First-principles data

[r²SCAN] Al4CoFe2 (112) surface in I4/mmm: work function = 4.46 eV
[GGA-PBEsol] Sc3Ga in P63/mmc: volume = 20.3 Å³/atom